C$_{10}$H$_{10}$BCl$_2$F$_4$Mo (No. 59) by r2SCAN+rVV10 → field gradient Vzz (Mo) -5.20 ×10²¹ V/m², field gradient's asymmetry (Mo) 0.97, quadrupole coupling size (Mo) 2.77 MHz, highest NQR line (Mo) 0.736 MHz, field gradient Vzz (B) -0.05 ×10²¹ V/m², field gradient's asymmetry (B) 0.78
CrZr$_2$Si$_2$ (No. 12) by r2SCAN meta-GGA (remark: metallic, and in good metals electrons carry most of the heat) → bulk over shear modulus 1.49, longitudinal sound speed 6.81 km/s, transverse sound speed 4.05 km/s, mean sound speed 4.48 km/s, Debye temperature 518 K, minimum lattice thermal conductivity 1.3 W/(m K)
C$_6$Br$_2$F$_4$ (No. 14) by HSE06 hybrid DFT → calculated band gap 4.3 eV
Co$_2$LaB$_2$ (No. 139) by r2SCAN meta-GGA → elastic constant (C11) 305 GPa, elastic constant (C12) 93.3 GPa, elastic constant (C13) 82.7 GPa, elastic constant (C33) 199 GPa, elastic constant (C44) 68.0 GPa, elastic constant (C66) 135 GPa